DFT results

Task: estimate the HSE06 result for a tin dopant on an indium site (SnIn) in indium antimonide (InSb) (remark: this method missed its lab check).
Answer: maximum stable charge state, q_max 1 e and lowest stable charge state 0.00 e

Task: estimate the r²SCAN+rVV10 with HSE06 band edges result for an antimony dopant on a tin site (SbSn) in tetragonal tin monoxide (remark: a further charge may be stable; this method missed its lab check).
Answer: maximum stable charge state, q_max 1 e and lowest stable charge state 0.00 e

Task: estimate the DD-RSH-CAM result for an arsenic dopant on an oxygen site (AsO) in zirconia (ZrO2) (P42/nmc) (remark: this method missed its lab check).
Answer: maximum stable charge state, q_max 7 e and lowest stable charge state -1 e

Q: What does DD-RSH-CAM give for an oxygen dopant on an arsenic site (OAs) in aluminum arsenide (AlAs) (remark: this method missed its lab check)?
A: The maximum stable charge state, q_max is 1 e and the lowest stable charge state is -1 e.

Task: estimate the DD-RSH-CAM result for a magnesium dopant on a hafnium site (MgHf) in 1T-hafnium disulfide (P-3m1) (remark: a further charge may be stable).
Answer: maximum stable charge state, q_max 0.00 e and lowest stable charge state -2 e

Task: estimate the DD-RSH-CAM result for a chlorine interstitial defect (Cl_i) in hawleyite (cadmium sulfide) (remark: a lower state may be missing; this method missed its lab check).
Answer: maximum stable charge state, q_max 1 e and lowest stable charge state -1 e

Q: What does r²SCAN with HSE06 band edges give for a bromine dopant on an oxygen site (BrO) in indium gallium zinc oxide (ZnInGaO4) (R3m) (on the 3a site with 1 Ga + 3 Zn neighbours at a mean 1.98 Å) (remark: a further charge may be stable; this method missed its lab check)?
A: The maximum stable charge state, q_max is 1 e and the lowest stable charge state is 0.00 e.

Task: estimate the DD-RSH-CAM result for S on O's site in wurtzite BeO (P63mc) (remark: a further charge may be stable; the carriers may be the host's own; a charge may not be stable).
Answer: maximum stable charge state, q_max 4 e

Task: estimate the DD-RSH-CAM result for Nb on Mo's site in 2H-MoSe2 (P63/mmc) (remark: this method missed its lab check).
Answer: maximum stable charge state, q_max 0.00 e and lowest stable charge state -1 e

Task: estimate the r²SCAN with HSE06 band edges result for a carbon dopant on an indium site (CIn) in c-indium oxide (on the 24d site with 6 O neighbours at a mean 2.19 Å) (remark: this method missed its lab check).
Answer: maximum stable charge state, q_max 1 e and lowest stable charge state 0.00 e

Q: What does HSE06 give for Ge on B's site in h-BN (P63/mmc) (remark: this method missed its lab check)?
A: The maximum stable charge state, q_max is 1 e and the lowest stable charge state is -1 e.

Q: What does HSE06 give for a manganese dopant on a zinc site (MnZn) in zinc oxide (ZnO) (remark: a charge may not be stable; this method missed its lab check)?
A: The maximum stable charge state, q_max is 2 e.

Q: What does HSE06 give for a chlorine dopant on a fluorine site (ClF) in sellaite (magnesium fluoride) (remark: a further charge may be stable; the carriers may be the host's own; a charge may not be stable)?
A: The maximum stable charge state, q_max is 2 e.

Q: What does HSE06 give for an iridium dopant on a tantalum site (IrTa) in B-tantalum pentoxide (remark: a charge may not be stable; the carriers may be the host's own)?
A: The maximum stable charge state, q_max is 4 e.

Q: What does r²SCAN+rVV10 with HSE06 band edges give for Br at the As position in zincblende indium arsenide (#216) (remark: this method missed its lab check)?
A: The maximum stable charge state, q_max is 2 e and the lowest stable charge state is 0.00 e.

Task: estimate the r²SCAN+rVV10 with HSE06 band edges result for a gadolinium dopant on a tungsten site (GdW) in 2H-tungsten disulfide (remark: this method missed its lab check).
Answer: maximum stable charge state, q_max 0.00 e